Computed values

Compound & Space group & Case & Method & Remark & Formation enthalpy [eV atom⁻¹] & measured \\
\hline
Au$_{2}$AgSn & P$\bar{6}$m2 & - & rSCAN & - & 0.02 & - \\
Sc$_{3}$InO$_{6}$ & R3 & - & GGA-PBEsol & - & -3.10 & - \\
InScO3 & R3c & - & WC & doubtful: it includes the strain energy of another functional's geometry & -2.60 & - \\
TiMo3CN3 & P3m1 & - & MS2 & doubtful: it includes the strain energy of another functional's geometry & -0.67 & - \\
Hf3Zn & Pmm2 & - & GGA-PBEsol & - & 0.02 & - \\
Ag2HgSn & F-43m & - & PET-OMAD-S (machine-learned potential) & - & 0.09 & - \\
MoSn$_{2}$Se$_{6}$ & C2/m & - & r²SCAN & not the ground state; doubtful: it includes the strain energy of another functional's geometry & -0.36 & - \\
Sb6AlP4As3 & R3m & - & WC & - & 0.15 & - \\
Pt$_{3}$Zn$_{7}$ & Im$\bar{3}$m & - & PW91 & doubtful: it includes the strain energy of another functional's geometry & -0.23 & - \\
monoclinic WO3 & P21/c & - & rSCAN & doubtful: it includes the strain energy of another functional's geometry & -2.29 & formation enthalpy = -201.45 kcal/mol (298 K, yellow form) \\
SbB5P6 & Cm & - & GGA-PBE & - & -0.11 & - \\
Rb$_{2}$VMo$_{3}$O$_{12}$ & C2 & - & PBE+U & - & -2.21 & - \\
TaNb$_{5}$As$_{2}$P$_{4}$ & Imm2 & - & SevenNet-l3i5 (machine-learned potential) & - & -0.87 & - \\
PdPt$_{3}$Te$_{4}$ & Cm & - & PBE+D3(BJ) & - & -0.30 & - \\
orthorhombic WCdPb2O6 & Imm2 & - & r²SCAN & - & -1.73 & - \\
W$_{2}$TaGeSi$_{5}$ & Cm & - & MACE-MPA-0 (machine-learned potential) & - & -0.30 & - \\
Sc2GaPAs2 & P-6m2 & - & SevenNet-l3i5 (machine-learned potential) & - & -0.59 & - \\
ordered Hf$_{0.125}$Ti$_{0.875}$Si & Pmmm & - & LDA & - & -0.61 & - \\
InAlS$_{3}$ & R$\bar{3}$c & - & MACE-MPA-0 (machine-learned potential) & - & -0.67 & - \\
NaAgH$_{2}$O$_{2}$ & Pm & - & r²SCAN & doubtful: it includes the strain energy of another functional's geometry & -0.95 & - \\
Ge$_{2}$Sb$_{2}$STe$_{4}$ & R3m & - & rev-vdW-DF2 & - & -0.12 & - \\
AsTe & P6$_{3}$/mmc & B4-type starting model & GGA-PBE & - & 0.27 & - \\
FeB-type YNi & - & - & GGA-PBEsol & - & -0.43 & - \\
SnGeSc2Te5 & R3m & - & optB88-vdW & - & -0.77 & - \\
AlSc$_{2}$N$_{3}$ & C2/m & C2/m ordered phase, 44% dissimilar pairs & PET-MAD-S 1.6 (machine-learned potential) & - & -1.91 & - \\
K$_{2}$AuYCl$_{6}$ & Fm$\bar{3}$m & - & PET-OMat-S (machine-learned potential) & - & -1.81 & - \\
ScSbCo$_{2}$O$_{6}$ & R3 & - & PBE+U & - & -2.20 & - \\
ordered Zr$_{0.5}$Hf$_{0.5}$O$_{2}$ & P4/mmm & - & GGA-PBE & - & -3.45 & - \\
LiAu$_{2}$P$_{2}$ & I4/mmm & - & GGA-PBE & - & -0.12 & - \\
hexagonal NbB$_{2}$ & - & - & SCAN & doubtful: it includes the strain energy of another functional's geometry & -0.67 & formation enthalpy = -251 kJ/mol (298 K) \\
Zn$_{2}$Pb & Fd$\bar{3}$m & - & GGA-PBE & - & 0.11 & - \\
Sr$_{2}$BiTaO$_{6}$ & P4/mmm & - & PW91 & - & -2.39 & - \\